Calculated properties

A neutral O vacancy in Li3SrNb4O12 (Im-3) (40-atom cell) was studied in HSE06, where its density of states within about 0.4 eV of the Fermi energy equals 0.152 states/eV per atom.
Within TM, TaW$_{3}$MoN$_{5}$ (P3m1) is found to have a density of states within about 0.4 eV of the Fermi energy of 0.459 states/eV per atom.
Within r2SCAN, N$_\text{O}$ (next to 1 Ga) in Ca$_{2}$MnGaO$_{5}$ (Cm) (on 1 of 20 sublattice sites) is found to have a density of states within about 0.4 eV of the Fermi energy of 0.069 states/eV per atom, a spin polarisation in the vicinity of the Fermi level of 100 %, a total magnetization of the cell of 15 Bohr magnetons and a maximum local spin moment of 3.473 Bohr magnetons.
Within MS1, Ir$_\text{Pt}$ (site 2 of 2) in Ti$_{2}$MnFePt$_{2}$Ga$_{2}$ (P$\bar{4}$m2) (on 1 of 8 sublattice sites) is found to have a density of states within about 0.4 eV of the Fermi energy of 0.641 states/eV per atom, a spin polarisation in the vicinity of the Fermi level of -14.89 %, a total magnetization of the cell of 18.67 Bohr magnetons and a maximum local spin moment of 3.822 Bohr magnetons.
Within PBEsol, Rh substituting for Co in LaCo2 (Fd-3m) (25% Rh) (remark: doubtful) is found to have a density of states within about 0.4 eV of the Fermi energy of 1.125 states/eV per atom, a spin polarisation in the vicinity of the Fermi level of -41.05 % and a total magnetization of the cell of 1.804 Bohr magnetons.
Rh$_\text{Ir}$ (next to 4 Ir and 8 Nb) in Nb$_{3}$Ir$_{4}$Zn (P4/mmm) (on 1 of 16 sublattice sites) was studied in r²SCAN+rVV10, where its density of states within about 0.4 eV of the Fermi energy equals 0.735 states/eV per atom.
Ba$_{2}$Pd$_{6}$BSb (C2/m) was studied in BEEF-vdW (remark: doubtful: the average over energy may be far from the value at the Fermi level itself, and can even change the other way), where its density of states within about 0.4 eV of the Fermi energy equals 0.507 states/eV per atom.
Zr$_\text{Hf}$ in Y$_{2}$HfN$_{3}$ (P$\bar{3}$m1) (on 1 of 4 sublattice sites) was studied in PBEsol, where its density of states within about 0.4 eV of the Fermi energy equals 0.185 states/eV per atom.
Sr2Au (Pnnm) was studied in r2SCAN, where its density of states within about 0.4 eV of the Fermi energy equals 0.646 states/eV per atom.
Within BEEF-vdW, a neutral Mo vacancy in HfMoCr4 (F-43m) (24-atom cell) is found to have a density of states within about 0.4 eV of the Fermi energy of 1.018 states/eV per atom.
C$_\text{B}$ in CaBSi (P$\bar{6}$m2) (25% C-doped) was studied in rev-vdW-DF2, where its density of states within about 0.4 eV of the Fermi energy equals 0.332 states/eV per atom.
Neutral Ge$_\text{Si}$ (next to 3 C and 1 Ge) in Si$_{3}$C$_{2}$Ge (C222) (calculated in a cell of 24 atoms) was studied in r2SCAN, where its density of states within about 0.4 eV of the Fermi energy equals 0.088 states/eV per atom.
Al$_\text{Pt}$ (next to 1 Au, 10 Pt and 1 Sn) in Pt$_{4}$AuSn (P2$_{1}$/m) (on 1 of 16 sublattice sites) was studied in PBEsol, where its density of states within about 0.4 eV of the Fermi energy equals 0.470 states/eV per atom.
F$_\text{O}$ in tetragonal rutile vanadium dioxide (on 1 of 16 sublattice sites) was studied in PBEsol, where its density of states within about 0.4 eV of the Fermi energy equals 0.505 states/eV per atom, its spin polarisation in the vicinity of the Fermi level equals 69.90 %, its total magnetization of the cell equals 8.934 Bohr magnetons and its maximum local spin moment equals 1.009 Bohr magnetons.
Within rev-vdW-DF2, Ta substituting for Zr (site 1 of 2) in Zr2Pt2Se7Te (P3m1) (1 in 6) is found to have a density of states within about 0.4 eV of the Fermi energy of 0.331 states/eV per atom.
Within r²SCAN+rVV10, Hf$_{3}$ZrO (Pm$\bar{3}$m) is found to have a density of states within about 0.4 eV of the Fermi energy of 0.670 states/eV per atom.
C substituting for N (site 1 of 2) in Sc10Ge4N3 (I4/mmm) (1 in 6) was studied in r2SCAN, where its density of states within about 0.4 eV of the Fermi energy equals 0.569 states/eV per atom.
Co substituting for Pt (next to 4 Pt and 8 W) in WPt (Amm2) (1 in 18) was studied in r2SCAN, where its density of states within about 0.4 eV of the Fermi energy equals 0.579 states/eV per atom.
CaMg$_{2}$Rh (Cmcm) was studied in HISS, where its density of states within about 0.4 eV of the Fermi energy equals 0.376 states/eV per atom.
Within GAM, La substituting for Sr (site 1 of 2) in Sr2IrZn (R3m) (1 in 14) is found to have a density of states within about 0.4 eV of the Fermi energy of 0.618 states/eV per atom.
Neutral Nb$_\text{In}$ in Nb$_{2}$Ru$_{3}$In (P4/mmm) (calculated in a cell of 24 atoms) was studied in HSE06, where its density of states within about 0.4 eV of the Fermi energy equals 0.813 states/eV per atom.
Within r²SCAN+SOC, Lu$_\text{Y}$ in CrB-type yttrium monosilicide (on 1 of 16 sublattice sites) is found to have a density of states within about 0.4 eV of the Fermi energy of 0.485 states/eV per atom.
RhMn$_{3}$Se$_{8}$ (P$\bar{3}$m1) was studied in r²SCAN+rVV10, where its density of states within about 0.4 eV of the Fermi energy equals 0.337 states/eV per atom, its spin polarisation in the vicinity of the Fermi level equals 33.90 %, its modulus of rigidity (Hill average) equals 18.84 GPa, its E$_{Hill}$ equals 49.46 GPa, its C11 equals 101.6 GPa and its C12 equals 39.93 GPa.
Nb$_\text{W}$ (next to 11 Pd and 1 W) in W$_{3}$Pd$_{13}$ (Amm2) (on 1 of 6 sublattice sites) was studied in r2SCAN, where its density of states within about 0.4 eV of the Fermi energy equals 0.705 states/eV per atom.
Within SCAN, Ca$_{2}$Pd$_{4}$Ga$_{3}$Si (P$\bar{4}$m2) is found to have a density of states within about 0.4 eV of the Fermi energy of 0.436 states/eV per atom.
Within HSE06, C$_\text{N}$ (next to 3 Hf, 1 Sc and 2 Zr) in ScHf$_{2}$ZrN$_{4}$ (P2/m) (on 1 of 16 sublattice sites) is found to have a density of states within about 0.4 eV of the Fermi energy of 0.230 states/eV per atom.
Cu$_\text{Ni}$ in Y$_{2}$NiZn (Fm$\bar{3}$m) (25% Cu-doped) was studied in LDA, where its density of states within about 0.4 eV of the Fermi energy equals 0.810 states/eV per atom.
Within HISS, a neutral Si vacancy (site 3 of 10) in GeSi13C2 (Cm) (32-atom cell) is found to have a density of states within about 0.4 eV of the Fermi energy of 0.079 states/eV per atom.
Within HSE06, Lu$_\text{La}$ in CaLaPdCu (F$\bar{4}$3m) (on 1 of 8 sublattice sites) is found to have a density of states within about 0.4 eV of the Fermi energy of 0.546 states/eV per atom.
Hf$_{3}$Si$_{2}$ (P4/mbm) was studied in vdW-DF-cx, where its density of states within about 0.4 eV of the Fermi energy equals 0.677 states/eV per atom.
Within PBEsol, Si$_\text{Al}$ in SrNiAl$_{2}$ (Cmcm) (on 1 of 16 sublattice sites) is found to have a density of states within about 0.4 eV of the Fermi energy of 0.509 states/eV per atom.
Within PBEsol, neutral V$_\text{Sr}$ (site 2 of 2) in Sr$_{3}$Al$_{2}$SnO$_{9}$ (P$\bar{3}$m1) (calculated in a cell of 45 atoms) is found to have a density of states within about 0.4 eV of the Fermi energy of 0.704 states/eV per atom.